formula & space group & theory & remark & E$_{form}$ [eV/atom] & experiment \\
\hline
CaLaAuZn & F-43m & DFT (r2SCAN) & - & -0.59 & - \\
zirconium disulphide & R-3m, rhombohedral & r2SCAN+D3(BJ)-ATM & - & -1.87 & ZrS2 (P-3m1): formation enthalpy -135.3 kcal/mol (298 K) \\
wolframite-type gallium orthotantalate & - & MACE-MPA-0 (machine-learned potential) & - & -2.60 & - \\
Ir$_4$Pt$_2$AlCo$_5$ & I4/mmm, tetragonal & DFT (r2SCAN) & doubtful & -0.15 & - \\
ordered Zr$_{0.5}$Ti$_{0.5}$PtSi & Pmc2$_1$, orthorhombic & DFT (PBEsol) & - & -1.15 & - \\
SrCaF2 & R-3m & PET-MAD-S 1.6 (machine-learned potential) & - & -3.12 & - \\
Sr4Cu4Bi3Sb & Imm2 & DFT (r2SCAN) & - & -0.69 & - \\
La$_3$NbO$_7$ & Cmcm, orthorhombic & BLYP & doubtful: it includes the strain energy of another functional's geometry & -3.57 & - \\